{"compound": "aqueous-phase [Co(C10H12N2O8)]−", "system": "octahedral, singlet, ligand bound by 2 amine N and 4 carboxyl O; ligand, in any protonation state: ethylenediaminetetraacetate", "method": "B3LYP-D4/C-PCM with no outer waters", "min. Co–O bond length (ligand carboxyl O) [angstrom]": 1.902, "longest bond distance between Co and a carboxyl O of the ligand [angstrom]": 1.935, "Co–N(amine) bond length [angstrom]": 1.950}